Simulation summary

HSE06 on r2SCAN geometries predicts that an O atom (bonded to 3 Ga; 2.90 Å from the defect) at interstitial H (charge -1; as H on metal; nearest metals Ga at 1.6 Å, In at 2.0 Å, In at 3.3 Å, Ga at 3.4 Å and Ga at 3.5 Å) in amorphous In-Ga oxide (In:Ga = 1:5) (remark: such values missed their lab check; a learned potential made the glass; usually not the lowest form at this charge) has a NQCC C_Q for ¹⁷O of 6.66 MHz. r2SCAN predicts that an In atom (bonded to 5 O; to 4 O without the defect; 2.74 Å from the defect) at an O vacancy (charge +2; the missing O was bonded to 3 In; nearest metals In at 2.2 Å, In at 2.4 Å, In at 2.7 Å, Ga at 2.8 Å and Zn at 3.3 Å) in amorphous In-Ga-Zn oxide (In:Ga:Zn = 2:3:1) (remark: not checked against measurements; a learned potential made the glass; without the cell's charged background, about 0.2 eV higher per unit of positive charge; with the core hole its sign may differ) has an initial-state ΔBE(In 1s) vs. the In mean in the defect-free film of 0.04 eV and an initial-state ΔBE(In 1s) vs. the same atom without the defect of 0.31 eV. r2SCAN+rVV10 on r2SCAN geometries predicts that cleavage along the (001) plane of tetragonal niobium monophosphide (No. 109) (NbAs-type, cleaved between atomic layers 1.91 Å apart to give Nb- and P-terminated surfaces) (remark: not checked against measurements; r2SCAN probably overstates the clean faces' magnetism; the clean faces are a reconstruction, which may need heat to form) has a relaxed work of separation W_sep in the 1×1 surface cell (both surfaces combined) of 3.82 J/m2. transition-state theory on r2SCAN+rVV10 gives a single adatom of Mo at a step of type A (square microfacet) on Al(111) (remark: this method missed its lab check on barriers; the adatom is metastable, as it's lower once it enters or rearranges the surface) a downhill hop rate across the step edge, per path, 25 °C of 0.25 s⁻¹, a downhill hop rate across the step edge, per path, 100 °C of 120 s⁻¹, a downhill hop rate across the step edge, per path, 250 °C of 140000 s⁻¹ and a downhill hop rate across the step edge, per path, 400 °C of 7e+06 s⁻¹. r2SCAN+rVV10//rev-vdW-DF2 predicts that the reaction CH4* → CH3* + H* on Mo/Si-terminated tetragonal MoSi2(110) (remark: the same calculation in rev-vdW-DF2 missed its lab check) has a forward barrier Ea,fwd, referenced to the adsorbed reactant of 1.01 eV and a TS energy vs. gas-phase reactant of 0.73 eV. rev-vdW-DF2 gives CH3CCHC(CH3)O* → CH3CCHCCH3* + O* on the Al-terminated Ni2Al3(10-11) surface (remark: not checked against measurements) a reaction energy with each species adsorbed separately of -1.53 eV. ωB97M-V/SMD//B3LYP-D4 gives the aqueous cleavage of the Si-O bond of Si(OH)3-OH by NH3 (3 further explicit waters, etchant at 1 mol/L, associative path) (remark: this method missed its lab check) an electronic energy of the product complex relative to the isolated reactants of 12.1 kJ mol⁻¹. harmonic transition-state theory on optB88-vdW//rev-vdW-DF2 predicts that the reaction Ru(cyclo[CCHCHCHCHCH])(chd)* → Ru(chd)* + cyclo[CCHCHCHCHCH]* on Ru(0001) precovered with 7.5 CO per nm² (1.59 nm² cell, chd: 1,3-cyclohexadiene) (remark: the same calculation in rev-vdW-DF2 missed its lab check on clean surfaces' barriers; an adsorbate's ring lies on the surface, and has nearly left its metal) has a log₁₀ of the forward rate constant kf (s⁻¹) at 200 °C of 6.0, a log₁₀ of the forward rate constant kf (s⁻¹) at 300 °C of 7.2 and a log₁₀ of the forward rate constant kf (s⁻¹) at 400 °C of 8.0. r2SCAN gives an O atom (bonded to 3 In and 1 Ga at 1.93 to 2.24 Å) in amorphous oxide of In and Ga in the atomic ratio 3:1 (defect-free, melt-quenched sample 5) (remark: such values missed their lab check; a learned potential made the glass) a NQCC C_Q for ¹⁷O of 2.44 MHz and a ηQ of 0.16. PBEsol on HSE06 geometries predicts that Be on Ga's site next to Ca on Ga's site in wurtzite GaN (P63mc) (charge -1, spin 1/2, about C1 symmetry, nucleus: Ga with 4 N at 1.94 to 1.96 Å, 3.25 Å from the atom with the most spin) (remark: the isotropic part lacks core polarization) has an A_iso(⁶⁹Ga) of -19.5 MHz and a dipolar hyperfine coupling T(⁶⁹Ga) (A∥ = A_iso + 2T) of 0.64 MHz. optB88-vdW on rev-vdW-DF2 geometries gives an ordered monolayer of the amine C6H7N (R-NH2 → RNH2*, R = phenyl) on bare Ti(0001) (3.85 molecules per nm², 2 per cell) (remark: not checked against measurements; r2SCAN+rVV10's magnetism here may be an artefact; not every molecule is bonded to the surface; a ring has leant over, and binds through its carbons; without spin, though the layer may be magnetic) an energy of reaction per attached molecule starting from the unfunctionalised substrate and the gas (negative if downhill) of -2.34 eV. RPBE//rev-vdW-DF2 predicts that the reaction Ir(EtCp)(cod)* + O* → Ir(cyclo[C(CH2CH2)CHCHCHCH])(cod)* + OH* on Ir(100) (cod: 1,5-cyclooctadiene) (remark: this method puts whole depositions too far uphill; an adsorbate's ring lies on the surface, and has nearly left its metal) has a reaction energy with each species adsorbed separately of -1.98 eV. rev-vdW-DF2 predicts that CH3OH adsorbed on Mo(110) precovered with 1.8 CH2CHCHCH2 per nm² (1.12 nm² cell) (remark: this method missed its lab check on clean surfaces; the layer has a lower arrangement that the search missed) has an adsorbate binding energy (negative = attractive) of -0.72 eV and an E_ads − E_ads(clean surface), positive if weaker of 0.12 eV. HSE06 gives Hf_{La}-Sr_{La} in A-lanthanum sesquioxide (minimum-energy configuration at every charge state) (remark: unreliable, as a carrier is only weakly bound; depends on the cell's size; not checked against measurements) a slope of defect formation energy vs. (001) biaxial tensile strain, charge state -2, Fermi level at VBM of -44 meV/%, a strain derivative of the defect formation energy for uniaxial stress along [100] (tensile strain positive), charge state -2, EF at the VBM, minimum over defect orientations of -14 meV/% and an upper limit over orientations of the formation energy vs. tensile strain slope, uniaxial stress along [100], charge -2, Fermi energy at the valence band edge of -2 meV/%. PBEsol gives randomly distributed substitutional W on Ni sites in cubic nickel disilicide (No. 225) (c = 12.1/100 per lattice site, or 36% relative to Ni sites only) (remark: many defects may have changed form on relaxing; a cell changed shape, which a film might not allow; not fully relaxed) a typical spacing from one tungsten atom to the closest other tungsten atom of 3.23 Å, a typical distance d(W–Ni) to the closest Ni atom of 3.86 Å, a typical distance d(W–Si) to the closest Si atom of 2.43 Å, a typical spacing from one nickel atom to the closest other nickel atom of 3.61 Å, a typical distance d(Ni–Si) to the closest Si atom of 2.27 Å and a typical spacing from one silicon atom to the closest other silicon atom of 2.53 Å. r2SCAN+rVV10 gives a Si3≡Si• dangling bond near the HfO2/Si(001) interface (0.6 Å into the Si from interface 1, the upper (001) face of Si against HfO2, total charge 0, reaction: Si-H + H2O → Si-OH + H2) (remark: one path at one site in one model; not checked against measurements) a barrier for the forward reaction of 1.72 eV, an ETS − EFS of 1.55 eV and a reaction energy, ΔE of 0.17 eV. HISS gives the Pt_{Mg} defect in magnesium monoxide (spin magnetic moments of 1 and 2 μB in charge states +1 and 0, respectively) (remark: a lower electronic state was found; such values missed their lab check) an E_rel (q = +1, from the q = 0 geometry) of 1.75 eV, a HR factor, q = +1, starting at the q = 0 geometry of 24, an accepting-mode phonon energy ħΩ for charge state +1, along the +1/0 configuration coordinate of 69 meV, an E_rel (q = 0, from the q = +1 geometry) of 1.91 eV, a HR factor, q = 0, starting at the q = +1 geometry of 28 and an accepting-mode phonon energy ħΩ for charge state 0, along the +1/0 configuration coordinate of 65 meV. HSE06 gives a Ge dangling bond (backed by three Ge) with added OH near the interface of GeO2 on Ge(001) (0.8 Å into the Ge from interface 1) (remark: one site in one model) an integrated spin density in charge state 0 of 0.00 Bohr magnetons. ωB97X-D3(BJ) gives gaseous Co(vtms)(CO)2(NO) (name: dicarbonyl(nitrosyl)(vinyltrimethylsilane)cobalt) a largest C-Co-vtms angle of 105 degrees and a N-Co-vtms angle of 116 degrees. LDA on r2SCAN+rVV10 geometries gives a free-standing (100) film of 8 cation layers cut from tetragonal (P42/nmc) Hf0.5Zr0.5O2 (indexed on a 3.6 × 3.6 × 5.2 Å cell, Hf and Zr in alternate planes, with 1 × (O added as a peroxide) on each face per 37 Å² cell) (remark: not checked against measurements) an energy of the parent bulk crystal relative to the bulk monoclinic (P21/c) phase of 84.5 meV per cation. HISS gives Ge dangling bond back-bonded to two Ge and one O near the SiO2/Ge(001) interface (0.6 Å into the Ge from interface 1, total charge 0, reaction: Ge• + HCl → Ge-Cl + H) (remark: one path at one site in one model; a route with other bond changes is lower; the released atom ends up bonded, not free; an end point may not be fully relaxed; may include a change elsewhere in the stack; more than one step, with one saddle converged; not checked against measurements) an ETS − EFS of 0.95 eV. DD-r2SCAN predicts that Zn_{Si}-Cr_{i} in elemental silicon (spin magnetic moments of 4 and 5 μB in charge states 0 and -1, respectively) (remark: from an extrapolated curve; such barriers missed their lab check, and real ones can be far lower) has a height of the crossing point above the initial-state minimum in the configuration coordinate diagram, electron capture at q = 0 of 0.19 eV. rev-vdW-DF2 predicts that the reaction Al(C2H5)* → Al* + C2H5* on Al/Cu-terminated η2-CuAl(001) (axes b < c < a) (remark: this method missed its lab check) has a forward barrier Ea,fwd, referenced to the adsorbed reactant of 0.32 eV. transition-state theory with Eckart tunneling on ωB97M-V//ωB97X-D3(BJ) (ωB97X-V for some structures) predicts that the gas-phase oxidative addition Ru(cymene) + CH3OH → RuH(cymene)(CH3O) (cymene: p-cymene) (remark: this method missed its lab check on rates; needs a change of spin, so may be far slower; another path, which needs no crossing of spins, may set the rate; may be far slower at low pressure) has a log10(k∞/cm³ molecule⁻¹ s⁻¹) at 100 °C on the singlet surface of -15.7, a log10(k∞/cm³ molecule⁻¹ s⁻¹) at 200 °C on the singlet surface of -15.8, a log10(k∞/cm³ molecule⁻¹ s⁻¹) at 300 °C on the singlet surface of -15.8 and a log10(k∞/cm³ molecule⁻¹ s⁻¹) at 400 °C on the singlet surface of -15.8.